Compound	Symmetry	Case	Method	Remark	Result
CaMgSi2O6 (amorphous)	-	reaction Ca-O + NH3 → Ca-NH2 + H-O of one molecule with one Ca-O bond, at one 2.41 Å bond picked as typical, with the attacked Ca bonded to 7 O, and the leaving O to 1 Si and 3 Ca at angles of 98°, 101° and 161° to the bond	transition-state theory on r²SCAN+rVV10	not checked against measurements; a learned potential made the glass; other bonds change too; may be several orders of magnitude too high; the search is unsure in glasses with a metal; the attacked bond doesn't fully break; includes a lasting rearrangement of the glass; no tunnelling or back reaction	log10 of the number of reactions per bond per second at 25 °C when equilibrated with the gas at 1 bar -19.1
reaction Ru(cymene)(tmm)* → Ru(tmm)* + cymene* on Ru(0001) precovered with 7.5 O per nm²	-	1.59 nm² cell, cymene: p-cymene, tmm: trimethylenemethane	harmonic transition-state theory on RPBE//rev-vdW-DF2	the path may rise further; only an estimate, as no saddle converged; may be too fast, as any rise to the separated fragments isn't counted; the reactant is unbound in this method, so this means little	lg(k_fwd/s⁻¹) at 200 °C -8.6; lg(k_fwd/s⁻¹) at 300 °C -5.0; lg(k_fwd/s⁻¹) at 400 °C -2.4
fluorinated monoclinic HfO2(-111) with a surface F density of 18.3 × 10¹⁴ cm⁻²	-	N atom (bonded to 2 C and Sn; one of 2 alike) of intact adsorbed Sn(NMe2)4, coverage 0.76 per nm²	r²SCAN+rVV10	the surface is metastable, as it has a lower form; a bond of the surface opens	d_min(N–C) 1.45 Å; maximum bond distance r_max(N–C) 1.46 Å; N-Sn bond distance 2.01 Å; Δz above the uppermost heavy atom of the adsorbate-free surface 3.9 Å
a shorted capacitor of polar (Pca21) HfO2 (111) between Ru(0001) electrodes	-	6 cation planes thick, hcp Ru strained to fit the film, abrupt single-domain model, polarization counted from cubic fluorite, with 1/2 O removed and 1/2 F added for each outermost cation at its top interface	LDA on r²SCAN+rVV10 geometries	not checked against measurements	ferroelectric modulation of the two-interface mean electron barrier (P↑ minus P↓) 0.04 eV; energy of the up-polarized state relative to the down-polarized state -0.10 J/m^2
a 2-atom Re cluster on β-Si3N4(10-10) with 4.5 NH2 and 4.5 NH per nm²	-	lowest heaped or upright form	r²SCAN+rVV10	may include a change of the surface itself	smallest Re-Re separation within the cluster 2.09 Å; shortest adsorbate–N(surface) distance 2.26 Å; cluster net charge from Bader analysis -0.04 e; cluster net spin magnetic moment from Hirshfeld analysis 1.9 μ_B; adhesion energy relative to the free cluster frozen in its supported geometry (positive = bound) 2.18 eV
the reaction SiH4* → SiH3* + H* on Ni/Si-terminated NiSi(111) precovered with 1.9 (EtCp) per nm²	-	1.54 nm² cell	RPBE//rev-vdW-DF2	not checked against measurements; an adsorbed state may be short-lived	energy of reaction with all species adsorbed separately -1.17 eV
h-BN	P63/mmc	Be on B's site next to Si on B's site, at the measured lattice, charge -1, spin 1/2, about C1 symmetry, nucleus: N with 2 B at 1.41 to 1.44 Å and 1 Si at 1.70 Å, 1.7 Å from the atom with the most spin	r²SCAN on HSE06 geometries	this charge is never the stable one; in a test radical the isotropic part was over 25% off the all-electron value	isotropic hyperfine parameter A_iso of ¹⁴N 21.2 MHz; dipolar hyperfine coupling T of ¹⁴N (A∥ = A_iso + 2T) 3.01 MHz
Zr(C2H5)Cl3* on Al-terminated D0₂₃ (tI16) ZrAl3(110)	-	-	rev-vdW-DF2	-	q_ads (Bader) -1.52 e; work function change upon adsorption at one adsorbate per 1.47 nm² -0.04 eV; harmonic ν_max of the adsorbate 3002 cm-1
In-O bond cleavage of cluster In(OH)2(H2O)-OIn(OH)2(H2O) (modelling In2O3) by aqueous oxalic acid	-	3 further explicit waters, etchant at 1 mol/L, a path on which the metal first binds the new group	LC-ωPBE-D3(BJ)/SMD//B3LYP-D4	this method missed its lab check; includes the metal's uptake of water; the metal may hold too few waters; forms with a further bridge, which can be much lower, were left out	Gibbs energy ΔG of the post-reactive complex relative to the reactants at infinite separation (25 °C) -111.8 kJ/mol
the reaction Hf(N(CH3)2)Cp(NH)* + H* → HfCp(NH)* + HN(CH3)2* on Hf/N-terminated HfN(100)	-	-	harmonic transition-state theory on r²SCAN+rVV10//rev-vdW-DF2	the same calculation in rev-vdW-DF2 missed its lab check on barriers; a lower minimum lies just before the saddle	log10 of the forward rate constant in site⁻¹ s⁻¹ at 200 °C and unit coverages -8.8; log10 of the forward rate constant in site⁻¹ s⁻¹ at 300 °C and unit coverages -4.9; log10 of the forward rate constant in site⁻¹ s⁻¹ at 400 °C and unit coverages -2.1
N vacancy close to the GaN(1-100)/SiO2 interface	-	1.7 Å into the GaN from interface 1, at a site bonded to 4 Ga	HISS	one site in one model; one charge is only metastable; the defect moves or rebonds away from this site; the same calculation in HSE06 missed its lab check	ε(+1/0) − E_VBM, GaN 4.52 eV
adsorbed Al(CH3CH(CH2)CH3)2[MeC(NMe)2] on the aluminum/rhodium-terminated (110) surface of RhAl	-	Me-amd: N,N'-dimethylacetamidinate	detailed balance with unit sticking on rev-vdW-DF2	this method missed its lab check on binding energies	log₁₀ of the desorption rate coefficient in s⁻¹ at 200 °C 0.3